First-principles data

We ran PBEsol+DMFT on the FePd₄Pt₄ (100) surface [I4/mmm] (8.2 Å film) and found that its largest lasting moment of a d shell in the paramagnet is 3.037 μB and its largest instantaneous moment of a d shell is 3.152 μB. We ran PBEsol+DMFT on a Pt_Co center (next to 12 Co) in B₆Co₂₁Ge₂ [Fm-3m] (1 in 21) and found that its largest lasting moment of a d shell in the paramagnet is 0.464 μB and its largest instantaneous moment of a d shell is 1.508 μB.